When the band of the Si-O stretch of OH bonded to Si (2 modes per cell) at the reacting site before the step Hf-O-H* + SiCl4 → Hf-O-SiCl3* + HCl (earlier: HfCl4 binds at O-H and loses Cl as HCl, then H2O replaces the grafted group's Cl with OH, releasing HCl (three times)) on α-cristobalite SiO2(101) with 4.9 single silanols per nm² (1.6 nm² cell) is calculated with r²SCAN+rVV10 (remark: such values missed their lab check in r2SCAN+rVV10), the harmonic wavenumber of the band's lowest mode is 934 cm-1 and the harmonic wavenumber of the band's highest mode is 960 cm-1.

We ran r²SCAN+rVV10 on the band of the bend of OH bonded to two Zr (the highest in wavenumber of 4 such; 3 modes per cell) at the reacting site before the step O-H* + SiMe3(NMe2) → O-SiMe3* + HNMe2 on hydroxylated (001) surface of monoclinic ZrO2 with 7.5 bridging OH groups per nm² (cell covering 1.1 square nanometres) (remark: such values missed their lab check in r2SCAN+rVV10) and found that its harmonic wavenumber of the band's lowest mode is 1032 cm-1 and its harmonic wavenumber of the band's highest mode is 1036 cm-1.

When the band of the bend of OH bonded to two Hf (the 2nd highest in wavenumber of 3 such; 3 modes per cell) at the reacting site after the step O-H* + O-MoO2Cl* → (O)2MoO2* + HCl (earlier: MoO2Cl2 binds at O-H and loses Cl as HCl) on hydroxylated monoclinic HfO2(001), with 7.6 bridging OH per nm² (1.1 nm² cell) is calculated with r²SCAN+rVV10 (remark: such values missed their lab check in r2SCAN+rVV10; the product may have lower forms), the harmonic wavenumber of the band's lowest mode is 749 cm-1, the harmonic wavenumber of the band's highest mode is 763 cm-1, the harmonic wavenumber (as seen by a field normal to the surface) is 761 cm-1 and the harmonic wavenumber (as seen by a field parallel to the surface) is 755 cm-1.

When the band of the bend of GeH bonded to three Ge (2 modes per cell) beside the reacting site before the step SiH4(g) → SiH3* + H* (at two bonded surface atoms (bare Ge and bare Ge)) on otherwise H-passivated (110) surface of Ge (cell covering 1.4 square nanometres) is calculated with r²SCAN+rVV10, the harmonic wavenumber of the band's lowest mode is 566 cm-1 and the harmonic wavenumber of the band's highest mode is 580 cm-1.

When the band of the antisymmetric Si-Cl stretch of Cl bonded to Si (2 modes per cell) at the reacting site after the step SiCl4(g) → SiCl3* + Cl* (at two bonded surface atoms (bare Si and bare Si)) on otherwise H-passivated (110) surface of Si (cell covering 1.3 square nanometres) is calculated with r²SCAN+rVV10 (remark: the product may have lower forms), the harmonic wavenumber of the band's lowest mode is 560 cm-1 and the harmonic wavenumber of the band's highest mode is 567 cm-1.

We ran r²SCAN+rVV10 on the band of the antisymmetric stretch of H bonded to Ru and Si (mixed with the symmetric stretch of H bonded to Ru and Si; 2 modes per cell) at the reacting site before the step SiH2Cl* → SiH2* + Cl* (earlier: SiH2Cl2 dissociates at its bond to Cl) on bare Ru(0001) (1.0 nm² cell) (remark: such values missed their lab check in r2SCAN+rVV10; two H had left the Si atom beforehand, which the equation doesn't show) and found that its harmonic wavenumber of the band's lowest mode is 513 cm-1 and its harmonic wavenumber of the band's highest mode is 533 cm-1.

When the band of the Al-O stretch of OH bonded to two Al (mixed with the bend of OH bonded to two Al; 2 modes per cell) at the reacting site after the step Ru(dmbd)(CO)3 → Ru(dmbd)(CO)2* + CO (dmbd = 2,3-dimethylbutadiene) on hydroxylated α-Al2O3(0001), with 15.3 bridging OH per nm² (1.4 nm² cell) is calculated with r²SCAN+rVV10 (remark: such values missed their lab check in r2SCAN+rVV10; the product may have lower forms; less sure, as it couples to atoms that were held), the harmonic wavenumber of the band's lowest mode is 651 cm-1 and the harmonic wavenumber of the band's highest mode is 662 cm-1.

We ran r²SCAN+rVV10 on the band of the C-H stretch of CH3 bonded to Mo and Si (the lower in wavenumber of 2 such; 2 modes per cell) at the reacting site before the step Cl* + SiMe3* → SiMe3Cl (earlier: SiMe3Cl dissociates at its bond to Cl) on bare Mo(110) (1.1 nm² cell) (remark: such values missed their lab check in r2SCAN+rVV10) and found that its harmonic wavenumber of the band's lowest mode is 2588 cm-1 and its harmonic wavenumber of the band's highest mode is 2605 cm-1.

We ran r²SCAN+rVV10 on the band of the bend of CH bonded to two C and Co (the 5th highest in wavenumber of 6 such; 2 modes per cell) at the reacting site after the step CoCp(CO)2 → Co(C5H5)(CO)* + CO* on bare Ir(111) surface (cell covering 1.0 square nanometres) (remark: such values missed their lab check in r2SCAN+rVV10; the product may have lower forms) and found that its harmonic wavenumber of the band's lowest mode is 931 cm-1 and its harmonic wavenumber of the band's highest mode is 953 cm-1.

We ran r²SCAN+rVV10 on the band of the rock of NH2 bonded to Si (3 modes per cell) at the reacting site before the step N-H* + Hf(NMe2)4 → N-Hf(NMe2)3* + HNMe2 on a-Si3N4 with NH2 and NH surface densities of 4.3 and 4.3 nm⁻² (cell covering 1.2 square nanometres) (remark: such values missed their lab check in r2SCAN+rVV10; one small patch, and a learned potential made the glass) and found that its harmonic wavenumber of the band's lowest mode is 849 cm-1, its harmonic wavenumber of the band's highest mode is 869 cm-1, its harmonic wavenumber (as seen by a field normal to the surface) is 863 cm-1 and its harmonic wavenumber (as seen by a field parallel to the surface) is 857 cm-1.